[rev-vdW-DF2] hydroxylated (-111) surface of monoclinic HfO2 with 2.3 terminal OH/nm² and 2.3 bridging OH/nm², band of the symmetric Hf-O stretch of OH bonded to two Hf (mixed with the antisymmetric Hf-O stretch of O bonded to four Hf; one mode per cell) at the reacting site after the step O-HfCl3* + H2O → O-HfCl2(OH)* + HCl (earlier: HfCl4 binds at O-H and loses Cl as HCl), 1.3 nm² per periodic cell (remark: the product may have lower forms): avg. bond length (stretching bonds) = 2.107 Å
[PBEsol on HSE06 geometries] zircon-type hafnium orthosilicate, B(Si)-V(O) pair, charge +2, spin 1/2, about Cs symmetry, nucleus: Hf with 7 O at 2.08 to 2.25 Å, 2.25 Å from the atom with the most spin (remark: the isotropic part lacks core polarization): isotropic component of the ¹⁷⁷Hf hyperfine tensor = -12.0 MHz, ¹⁷⁷Hf anisotropic hyperfine parameter b (A∥ = a + 2b) = -0.80 MHz
[DD-r2SCAN] low quartz (silicon dioxide), Ge(Si)-S(O) pair, ground-state configuration in each charge state (remark: not checked against measurements): algebraically smallest eigenvalue of P_ij, the elastic dipole tensor, in the 0 charge state (positive if the crystal expands) = 1.8 eV, middle principal value of the elastic dipole tensor P_ij at q = 0 (positive = expands the crystal) = 4.2 eV, largest eigenvalue of the defect force-dipole tensor at charge 0 (positive when the defect expands the lattice) = 10.9 eV
[r2SCAN+rVV10] initially bare Pd(111), after adsorbing 22.9 O per nm², 0.79 nm² cell (remark: a rebuilt layer, which a real surface needn't reach; from a provisional projection; its electronic state is in doubt; r2SCAN+rVV10's magnetism here may be an artefact): ICOHP_avg before modification (unbroken backbonds to Pd neighbors, lifted surface Pd coordinated to 3 added O) = -0.88 eV, bond-averaged ICOHP of the back bonds to Pd left intact by the modification (modified surface, outwardly displaced surface Pd bound to 3 added O) = -0.45 eV
[TASK on r2SCAN geometries] crystalline GaAlAs2 (P-4m2) with 3.4×10²⁰ cm⁻³ of C impurities at 3.12% Ga-site occupancy, non-SOC calculation, ordered alloy host at its undoped r2SCAN lattice constants, periodic neutral impurity array (remark: not checked against measurements; one dopant per cell can't show mixed charge states): no. of free carriers per dopant (host conduction or valence band) = 0.00
[r²SCAN] amorphous phase of In-Ga-Zn-O with 1:2:1 cation stoichiometry, O atom (bonded to 1 In and 2 Ga; 3.89 Å from the defect) at an O vacancy with one H 3.9 Å away (charge -1; as H on metal; the missing O was bonded to 2 Ga and 1 Zn; the metals nearest to the vacant site are Ga at 1.3 Å, Ga at 2.1 Å, In at 2.1 Å, Ga at 3.3 Å and Ga at 3.4 Å) (remark: such values missed their lab check; a learned potential made the glass; metals trap two of the electrons, and in HSE06 such forms are almost never as stable as charge +1; the sign means little, as η is near 1): oxygen-17 quadrupolar coupling C_Q = 5.30 MHz, asymmetry parameter η of the electric field gradient tensor = 0.96
[r2SCAN on r2SCAN+rVV10 geometries] vacuum-separated HfO2 (111) slab containing 6 cation layers and constructed from the monoclinic structure (space group P21/c), adsorbate-free, 2 Gd substituted for Hf and 1 O removed per 49 Å² cell, Gd one cation layer below the outermost (remark: not checked against measurements): energy to dissolve cubic bixbyite Gd2O3 in the host and precipitate monoclinic HfO2 = 0.132 eV per Gd, ΔE_vac(doped) − ΔE_vac(undoped) with ΔE_vac taken as dopant-side face minus far face = -0.83 eV
[rev-vdW-DF2//r2SCAN+rVV10] amorphous HfOF2, reaction Hf* + F* + Zn(C2H5)2(g) → Hf(C2H5)* + ZnF(C2H5)(g) at a top Hf atom (originally bonded to 6 F), 1.39 nm² cell (remark: not checked against measurements; a state may be metastable; one site of one small amorphous model): reaction energy of the ligand's uptake = 1.09 eV
[harmonic transition-state theory on optB88-vdW//rev-vdW-DF2] reaction Rh(MeCp)* + O* → Rh(cyclo[C(CH2)CHCHCHCH])* + OH* on Rh(100) (remark: the same calculation in rev-vdW-DF2 missed its lab check on barriers; a ligand is bound by another atom than usual; an adsorbate's ring lies on the surface, and has nearly left its metal; the barrier may be far too high, as the path may not begin at the reactant's lowest pose): log10 of the site-normalized forward rate constant in s⁻¹ at unit coverages, 200 °C = 2.2, log10 of the site-normalized forward rate constant in s⁻¹ at unit coverages, 300 °C = 3.9, log10 of the site-normalized forward rate constant in s⁻¹ at unit coverages, 400 °C = 5.2
[ωB97M-V//r2SCAN+rVV10] In2O3(111) (bixbyite, Ia-3, fluorinated surface, 3.4 F/nm²), reaction In* + 3 F* + 3 H2O(g) → In vacancy + In(OH)3(g) + 3 HF(g) at a top In atom (originally bonded to 3 O and 3 F), 1.78 nm² slab cell (remark: r2SCAN+rVV10 missed its lab check on which materials etch): energy of the overall reaction per atom removed = 7.53 eV
[rev-vdW-DF2] bilayer of GaSe-type GaInS2 (S-Ga-In-S from the bottom) on PtSe2 in AbC BccB stacking, stacking written from the bottom layer up, anion sites capitalized, lattice mismatch fully accommodated by strain (remark: not checked against measurements): electrostatic potential difference (vacuum above minus vacuum below) = -310.8 mV, rigid-layer shear (C) mode frequency = 13.1 1/cm, LB mode frequency (rigid-layer approximation) = 27.0 1/cm
[r2SCAN molecular dynamics] clean Si0.5Ge0.5(100) p(2x2) slab with tilted dimers, one impact of a neutral 15 eV Ar atom, incident along the normal, aimed at a point 0.1 Å from the highest atom, which is Ge, on a line that passes 0.09 Å from Ge at the top and 1.84 Å from Ge 1.7 Å below the top, slab at 0 K (remark: not checked against measurements; the slab is thin for this impact; not converged with the k-mesh; one trajectory, not a mean): number of ruptured slab bonds left unhealed between the remaining atoms after relaxation = 6, number of bonds formed in the slab between the remaining atoms after relaxation = 12
[PBE0-D3(BJ)//ωB97X-D3(BJ)] gas-phase ligand exchange between RhF6 and AlI3 to form RhF5I and AlFI2 (remark: not checked against measurements; spin-contaminated; a ground state's spin is unsure): 298 K reaction enthalpy = -175.8 kJ mol⁻¹
[PBEsol on r2SCAN geometries] TiB2 (titanium diboride) (P6/mmm), Ta(i) diffusion (remark: not checked against measurements): in-plane migration barrier, (001) plane = 3.74 eV, upper-bound activation energy for migration in three dimensions = 4.35 eV
[rev-vdW-DF2] the reaction 5 MoOCl4(g) + 13 SiH4(g) → Mo5Si3(s) + 5 SiCl4(g) + 5 SiO(g) + 26 H2(g) (remark: this method missed its lab check, putting depositions too far uphill): electronic energy of reaction = -8.92 eV, Δ_rG at 200 °C, p_i = 1 bar for every gas = -19.33 eV, Δ_rG at 300 °C, p_i = 1 bar for every gas = -21.29 eV, Δ_rG at 400 °C, p_i = 1 bar for every gas = -23.31 eV
[ωB97M-V//ωB97X-D3(BJ)] homogeneous gas-phase protolytic reaction between NbF2I3 and HI producing NbFI4 and HF: Eckart tunneling correction factor for the highest transition state at 100 °C = 1.6, Eckart tunneling correction factor for the highest transition state at 200 °C = 1.3, Eckart tunneling correction factor for the highest transition state at 300 °C = 1.2, Eckart tunneling correction factor for the highest transition state at 400 °C = 1.2
[harmonic transition-state theory on optB88-vdW//rev-vdW-DF2] reaction Ru(C6H6)(chd)* → Ru(cyclo[CH2CHCHCHCHCH])(C6H6)* + H* on Al-terminated RuAl(100) precovered with 16.1 H per nm², 1.61 nm² cell, chd: 1,3-cyclohexadiene (remark: the same calculation in rev-vdW-DF2 missed its lab check on clean surfaces' barriers; DFT didn't follow the whole path; may be too fast, as any rise to the separated fragments isn't counted): 200 °C forward rate constant, log10(k/s⁻¹) = -4.6, 300 °C forward rate constant, log10(k/s⁻¹) = -1.5, 400 °C forward rate constant, log10(k/s⁻¹) = 0.6
[HSE06] 4H-silicon carbide, N(C)-Ti(Si) pair, 4H polytype, charge 0, spin 1/2, on the hexagonal site of C and the quasi-cubic site of Si, about Cs symmetry, nucleus: Ti with 3 C at 2.01 to 2.13 Å and 1 N at 2.11 Å, part of the defect and with the most spin (remark: transition-metal guests' couplings missed their lab check; the orbital term is left out, and may be large): ⁴⁷Ti anisotropic hyperfine coupling b (A∥ = a + 2b) = 13.0 MHz
[LAK on r2SCAN geometries] amorphous phase of In-Ga-Zn-O with 1:3:2 cation stoichiometry, Ga atom (neighbours O at 1.80, 1.83 and 1.90 Å; H at 1.67 Å; nearest metal Ga at 3.15 Å; 1.67 Å from the defect) at an O vacancy holding one H (charge 0; as H on metal; the missing O was bonded to 2 Ga and 1 Zn; nearest metals Ga at 2.0 Å, Zn at 2.0 Å, Ga at 2.1 Å, Ga at 3.4 Å and Zn at 3.9 Å) (remark: a learned potential made the glass; this form is never the stable one in HSE06): s-projected atomic spin population (PAW sphere) = 0.008 electrons, l = 1 projected spin population in the atom's PAW augmentation sphere = 0.011 electrons, d-orbital spin population in the atom's PAW sphere = 0.003 electrons
[HSE06 on r2SCAN geometries] amorphous Ga-Zn-O with Ga:Zn = 5:1, O atom (bonded to 3 Ga; 2.73 Å from the defect) (the higher in coupling of 2 such) at an O vacancy with one H 2.9 Å away (charge -1; as H on metal; the missing O was bonded to 3 Ga; the metals nearest to the vacant site are Ga at 1.5 Å, Ga at 1.6 Å, Ga at 2.1 Å, Ga at 3.1 Å and Ga at 3.5 Å) (remark: such values missed their lab check; a learned potential made the glass; metals trap two of the electrons): oxygen-17 quadrupolar coupling C_Q = 5.94 MHz
[LAK on r2SCAN geometries] amorphous In-Zn oxide (In:Zn = 1:5), O atom (bonded to 4 Zn at 1.95 to 2.05 Å), defect-free, quenched sample 5 (remark: such values missed their lab check; a learned potential made the glass): oxygen-17 quadrupolar coupling C_Q = -1.91 MHz
[LC-ωPBE-D3(BJ)/SMD//B3LYP-D4 with no outer waters] [Ir(H2O)6]³⁺ + C3H3N2⁻ ⇌ [Ir(C3H4N2)(OH)(H2O)4]²⁺ + H2O in water, ligand, in any protonation state: imidazole (remark: the same calculation in ωB97M-V/SMD missed its lab check; the method's mean absolute error on like measurements is 10.4 log units): lg K for complex formation at 25 °C = 36.6
[harmonic transition-state theory on r2SCAN+rVV10//rev-vdW-DF2] SiCl3N(CH3)2* dissociation into N(CH3)2* + SiCl3* on the silicon-terminated (210) surface of HfSi (b < c < a setting) (remark: the same calculation in rev-vdW-DF2 missed its lab check on barriers; only an estimate, as no saddle converged; further bonds break past the saddle): 200 °C forward rate constant, log10(k/s⁻¹) = 11.0, 300 °C forward rate constant, log10(k/s⁻¹) = 11.3, 400 °C forward rate constant, log10(k/s⁻¹) = 11.4, log10 of the backward rate constant in site⁻¹ s⁻¹ at 300 °C and unit coverages = -0.2, log10 of the reactive sticking probability at 300 °C = 0.0
[r2SCAN+rVV10//rev-vdW-DF2] CH3N(CH3)CH2C(CH3)O* dissociation to CH3N(CH3)CH2C(CH2)O* and H* on NiSi(010) with mixed Ni/Si termination (indexed with b < a < c) (remark: the same calculation in rev-vdW-DF2 missed its lab check): forward activation barrier from the adsorbed reactant = 1.36 eV, transition-state energy relative to the gas-phase reactant = -2.03 eV
[LAK on r2SCAN geometries] GaP (F-43m) with Be on 6.25% of the Ga sites (1.5×10²¹ cm⁻³), periodic array of neutral dopants, at the undoped r2SCAN lattice, no spin-orbit coupling (remark: not checked against measurements): valence band maximum relative to the Fermi level in the undoped crystal with the same hole density and a uniform neutralising background = 0.321 eV
[r2SCAN+rVV10] 2H-molybdenum diselenide (P63/mmc), point defect Gd(Mo) (remark: this charge state isn't settled): Q_Bader(Gd), q = 0 = 1.57 e, Q_Bader(Gd), q = -1 = 1.55 e
[PBEsol on r2SCAN+rVV10 geometries] Ir/o-HfO2/Ir stack in short circuit ((001)-oriented Pca2_1 film, (110)-oriented metal), 8 cation planes thick, fcc Ir strained to fit the film, abrupt single-domain model, polarization counted from cubic fluorite, polarized from bottom to top, with one O moved from the film's outermost layer into the electrode at the top interface, one per 79 Å², neutral cell (remark: the same calculation in r2SCAN+rVV10 missed its lab check; an electrode reconstructed; the defect may be spread over several sites): ΔE for O transfer (film → electrode) = 4.65 eV
[r²SCAN] amorphous phase of In-Ga-Zn-O with 1:3:6 cation stoichiometry, Ga atom (bonded to 4 O; 3.76 Å from the defect) at interstitial H (charge +1; as a hydroxyl; nearest metals Zn at 2.5 Å, Ga at 2.7 Å, In at 2.8 Å, Zn at 3.0 Å and Zn at 3.1 Å) (remark: not checked against measurements; a learned potential made the glass; without the cell's charged background, about 0.2 eV higher per unit of positive charge; with the core hole its sign may differ): Ga 1s binding energy shift without final-state effects, relative to the Ga average in the defect-free film = -0.48 eV, Ga 1s BE shift (initial state only, same atom, defective minus pristine) = -0.12 eV
[HSE06 ΔSCF on r2SCAN+rVV10 geometries] hydroxyl-covered monoclinic ZrO2(-111) with a bridging OH density of 4.5 × 10¹⁴ cm⁻², Br atom (in Br3Zr; bonded to Zr, and to Zr of the surface; accepting an H bond from O) of the adsorbed product of the step O-H* + ZrBr4 → O-ZrBr3* + HBr, surface coverage 0.75 nm⁻² (remark: not checked against measurements; the product may have lower forms): ΔBE(Br 3d5/2) vs. Br bonded to Zr in ZrBr4(g) = -2.47 eV
[LAK with a full core hole on r2SCAN geometries] amorphous phase of In-Ga-Zn-O with 1:1:4 cation stoichiometry, O atom (neighbours Ga at 1.87 Å (which has 5 O), Zn at 2.02 Å (4 O), Ga at 2.10 Å (5 O), In at 2.25 Å (5 O)), no defects, quench #6, broadening = 1 eV, energy calibrated to expt. ZnO peak (remark: such values missed their lab check; a learned potential made the glass): O K-edge absorption onset at a cross section of 0.25 Mb = 532.14 eV, centroid energy of the O K-edge absorption spectrum between 528 and 548 eV = 539.03 eV, O K-edge XAS peak position (1st of 3 peaks) = 534.2 eV, energy of the 2nd of 3 maxima in the oxygen K-edge X-ray absorption spectrum = 536.6 eV, O K-edge absorption peak energy (3rd of 3 peaks) = 539.5 eV
[optB86b-vdW on r2SCAN geometries] ZrSi2 (zirconium disilicide) (Cmcm), point defect Ge(Zr) (remark: not checked against measurements): dissolution energy of Ge with elemental bulk Ge and Zr as reference states = 4.23 eV
[PBEsol] otherwise hydrogen-terminated Si(110) surface, band of the umbrella of GeH3 bonded to Ge (one mode per cell) at the reacting site after the step GeH4(g) → GeH3* + H* (at two bonded surface atoms (bare Ge and bare Ge)), 1.3 nm² per periodic cell (remark: not checked against measurements; the product may have lower forms; rough, from few k-points): in-plane infrared intensity I_x + I_y per cell = 170 km/mol